compound & symmetry & case & method & remark & result \\
\hline
Ca$_2$Os$_2$Ge$_2$C & C2/m & +3.6% shear, axes [010] and [001] & r2SCAN+SOC & - & near-Fermi-level density of states (DOS, window half-width ≈ 0.2 eV) 0.332 states/eV per atom \\
BaCdCO3F2 & P63/m & on the lattice of BaZnCO3F2 & r2SCAN+D4 & - & static dielectric constant 10.6 \\
cubic MgO$_2$ & - & -4.5% isotropic strain within the (001) plane & PBEsol+D3 & without LO-TO splitting & highest Γ-point phonon frequency 925 cm-1 \\
ordered Cs$_{0.25}$Rb$_{0.5}$K$_{0.25}$H & P4/mmm & -3% isotropic strain within the (001) plane & DFT-PBEsol & - & minimum optical phonon frequency ω$_{min}$ at the Γ point (imaginary modes negative) 35.55 cm-1 \\
BiFeB$_2$O$_6$ & R$\bar{3}$ & - & DFT (LDA) & not the ground state & net spin moment 0.50 Bohr magnetons per atom \\
manganese beryllium zinc oxide (MnBeZn$_2$O$_4$) & I$\bar{4}$2m & -0.8% uniaxial strain parallel to [110] & MS1 & - & maximum atom-resolved spin moment 4.445 Bohr magnetons \\
In$_2$Ga$_4$PAs$_5$ & Pmm2 & - & evGW0@PBEsol & - & calculated lowest direct bandgap 0.946 eV \\
zirconium palladium silicide (Zr$_2$PdSi$_2$) & P4/mbm & - & PET-OMat-S (machine-learned potential) & without LO-TO splitting & highest Γ-point phonon frequency 429 cm-1 \\